DFT results

crystal; space group; case; functional; remark; minimum stable charge q_min [e]
4H-carborundum; -; substitutional potassium impurity at the carbon site (K_{C}), at the 2b Wyckoff position with 4 Si nearest neighbours, average distance 1.88 Å; r2SCAN with HSE06 band edges; a charge may not be stable; -2
hafnium zirconate (HfZrO₄); Cmmm, No. 65; substitutional carbon impurity at the zirconium site (C_{Zr}); r2SCAN with HSE06 band edges; -; -2